DFT results

With HSE06+D3(BJ), we obtain for trigonal HfZrS3Te in P3m1 ((0001) biaxial strain, ε = -0.75%) a density of states within about 0.2 eV of the Fermi level of 0.166 states/eV per atom, an energy relative to the unstrained cell of 1.307 meV/atom and a mean in-plane stress, positive in tension of -1.233 GPa.

Calculations on cubic HfAuIn in F-43m with optB86b-vdW (remark: doubtful: it includes the strain energy of another functional's geometry) yield a formation energy of -0.39 eV/atom.

With r2SCAN+SOC, we obtain for tetragonal ScTiP2 in I4_1/amd a density of states within about 0.2 eV of the Fermi level of 0.442 states/eV per atom.

With DFT-r2SCAN, we obtain for CsNa5H4F2 in Cmmm a volume of 17.4 Å³/atom.

Experimentally, Pt5Al3 (Pbam) has a density of 15.342 g/cm³ (X-ray). With DFT-r2SCAN, we obtain for Pt5Al3 in Cmmm a density of 15.06 g/cm³, a mean distance to the nearest neighbour of 2.603 Å, a lattice constant a of 7.392 Å, a lattice constant b of 7.967 Å, a lattice constant c of 3.955 Å and a mean distance from the Pt site to its first shell of neighbours of 2.768 Å.

With Stillinger-Weber (force field), we obtain for rhombohedral Cd4ZnS2Te3 in R3m a lowest optical phonon at the zone centre (negative if imaginary) of 34.14 cm⁻¹.

Calculations on trigonal BaIrRhO6 in P312 (uniaxial strain ∥ [0001]: -1%) with DFT-PBEsol (remark: without LO-TO splitting) yield a highest zone-center phonon frequency of 682 cm-1.

Calculations on tetragonal lead titanium oxide in P4mm (strained +3% in shear between [110] and [001]) with GLLB-SC yield a calculated band gap of 3.41 eV.